Calculated properties

Within r2SCAN+D3(BJ), ZrMg6O8 (Fm-3m, no. 225) is found to have a calculated lowest direct bandgap of 5.517 eV.
Within HSE06, ZnAl4As4Se (R3m) is found to have a calculated lowest direct bandgap of 2.446 eV.
Within PBE0+SOC, CdMg4S5 (R3m, no. 160) is found to have a calculated lowest direct bandgap of 4.006 eV.
Within DD-RSH-CAM+SOC, ruthenium tetracarbonyl (Ibam, no. 72) is found to have a calculated lowest direct bandgap of 4.307 eV.
Within r2SCAN+rVV10, SnPbZnMgS4 (P2/m, no. 10) ([010] axis strained by +2.4%, remaining dimensions unchanged) (remark: doubtful: the gap is so narrow that the bands may be crossed or inverted) is found to have a calculated lowest direct bandgap of 0.349 eV.
In2CdSiO6 (R3, no. 146) was studied in B3LYP, where its calculated lowest direct bandgap equals 3.620 eV.
MgCsRbCl4 (I4mm, no. 107) was studied in DD-r2SCANH, where its calculated lowest direct bandgap equals 8.574 eV.
Pb3SnS4 (Amm2) (-0.8% biaxial strain in the (001) plane) was studied in r2SCAN-L, where its calculated lowest direct bandgap equals 1.120 eV.